Calculated properties

crystal & space group & system & observed & method & remark & result \\
\hline
AuCuIn$_{4}$(1 0 0) surface & I422 & 6.8 Å thick film & - & PBEsol & - & ⟨d$_{NN}$⟩ 2.722 Å; vertical distance between the film's topmost and bottommost nuclei 5.602 Å; minimum distance between any two atoms 2.658 Å \\
CaTa2O6 & P42/mnm & (100) surface, 7.4 Å film & - & PBE & - & ⟨d$_{NN}$⟩ 1.953 Å; vertical distance between the film's topmost and bottommost nuclei 7.285 Å; minimum distance between any two atoms 1.818 Å \\
TeSe$_{11}$ & C2 & - & - & rVV10 & - & volume per atom 27 Å^3/atom \\
LiI & - & film with its surfaces parallel to the (001) planes, around 15 angstroms thick, outermost lithium swapped out for copper & - & PBE & - & E$_{vac}$ − E$_{VBM}$ 4.3 eV \\
Pt$_{3}$S$_{2}$Se$_{4}$ & C2/m & atomically thin sheet, layer count 2 & - & PBE+D3(BJ) & - & theoretical direct gap E$_{g}$,dir 0.443 eV \\
Nb$_{2}$C & Pnma & point defect Nb$_\text{i}^{0}$, 24-atom host supercell & - & RPBE & - & electronic DOS in a window of about ±0.4 eV centered on the Fermi energy 0.479 states/eV per atom \\
stishovite (SiO$_{2}$) & - & point defect F$_\text{O}$, substitution level 1/16 & - & PBE & doubtful: it includes the strain energy of another functional's geometry & ΔE$_{sub}$ 4.2 eV \\
TaMoS$_{4}$ & P-6m2 & point defect Cl$_\text{S}$ (next to 3 Mo), substitution level 1/16 & - & PBE+D3(BJ) & - & electronic DOS in a window of about ±0.4 eV centered on the Fermi energy 0.436 states/eV per atom \\
TlBiS$_{2}$ & R-3m & - & band gap 0.4 eV & PBE0@PBE & - & theoretical direct gap E$_{g}$,dir 1.059 eV \\
TiMoGe2Si2 & F222 & - & - & LDA & doubtful: it includes the strain energy of another functional's geometry & formation enthalpy -0.4 eV per atom \\
orthorhombic NiGe(0 0 1) surface & Pnma & 5.7 Å thick film & - & PBEsol & - & specific surface energy 1.6 J m⁻² \\
BaZn2P2 & I4/mmm & (100) surface, 7.9 Å film & - & AM05 & doubtful: it includes the strain energy of another functional's geometry & specific surface energy 0.9 J m⁻² \\